Calculated properties

When Si3GeCSn (Cm) is calculated with rev-vdW-DF2, the energy of formation is 0.40 eV per atom.
We ran GGA-PBE on neutral antisite Ti on the Sr sublattice (Ti_Sr) in Sr2TiMnO6 (Fm-3m) (40-atom simulation cell) (remark: not the ground state; doubtful: the moment doesn't fit the electron count, so bands are partly filled on this k-mesh) and found that its net spin moment of the cell is 12.77 μB and its largest spin moment on one atom is 2.899 μB.
We ran r²SCAN on In-site Ga (Ga_In) in Au3In (Pmmn) (dopant: Ga, 25%) and found that its lattice constant a is 4.642 Å, its lattice constant b is 6.043 Å, its lattice constant c is 5.194 Å, its mean distance from the doped site to its 12 nearest neighbours is 2.924 Å and its change in volume per atom is -1.166 %.
When Sn-site Al (Al_Sn) in a sheet of TiSn2Se6 (1-in-6 replacement) is calculated with GGA-PBE, the work function is 5.86 eV.
We ran r2SCAN+D3(BJ) on a 2D slab of 1T'-MoTe2 (1-layer slab) and found that its mean distance to the nearest neighbour is 2.733 Å, its height between the outermost atoms is 4.105 Å, its lattice constant a is 3.458 Å and its lattice constant b is 6.327 Å.
We ran MACE-MPA-0 (machine-learned potential) on LaAl2GaO6 (R3) and found that its energy of formation is -2.87 eV per atom.
When InN (P63mc) is measured, the formation enthalpy is -4.8 kcal/mol, or -0.104 eV/atom (298 K). When wurtzite InN (P6_3mc) is calculated with PET-MAD-S 1.6 (machine-learned potential), the energy of formation is -0.13 eV per atom.
When the neutral Ga vacancy (V_Ga) (next to 4 As) in Ga2AlAs2Sb (Imm2) (30-atom simulation cell) is calculated with GGA-PBE, the mean outward shift of the defect site's first shell of neighbours is -0.182 Å and the largest shift of a host atom is 0.200 Å.
We ran GGA-PBEsol on a 2D slab of PbGeSi6C6Sn2 (Pm) (1-layer slab) (remark: doubtful) and found that its work function is 3.77 eV.
We ran GGA-PBEsol on Co substituting for Al in Sc2In2AlN5 (R3m) (1 in 4) and found that its computed widest gap near the Fermi level is 0.973 eV and its computed gap between filled and empty levels is 0.973 eV.
When La3ScGe4Si4 (C222) is calculated with GGA-PBE, the density is 5.444 g/cm³, the mean distance to the nearest neighbour is 2.652 Å, the lattice constant a is 5.866 Å, the lattice constant b is 15.34 Å, the lattice constant c is 5.861 Å and the mean distance from La to its 12 nearest neighbours is 3.254 Å.
When GeSiN2O (Cm) is calculated with GGA-PBE, the lattice constant a is 5.673 Å, the lattice constant b is 9.166 Å, the lattice constant c is 5.034 Å, the density is 3.672 g/cm³, the mean distance to the nearest neighbour is 1.721 Å and the β of the conventional cell is 90.52 °.
We ran DFT-LDA on W substituting for Ta in TaTi3Si4 (Pmmm) (1 in 4) and found that its density of states within about 0.4 eV of the Fermi level is 0.595 states/eV per atom.
When a (110)-oriented surface of Ni2Au3Al3 (P4mm) (film thickness 6.9 Å) is calculated with GGA-PBE (remark: doubtful: it includes the strain energy of another functional's geometry), the surface energy is 0.98 J/m².
We ran GGA-PBE on the (110) surface of SrCa (P4/mmm) (11.5 Å film) and found that its mean distance to the nearest neighbour is 3.980 Å, its distance between the film's outermost nuclei is 8.794 Å and its shortest distance between two atoms is 3.917 Å.
When Hf-site Nb (Nb_Hf) in Ti2HfCN2 (P3m1) (1-in-4 replacement) is calculated with vdW-DF2, the density of states within about 0.4 eV of the Fermi level is 0.392 states/eV per atom.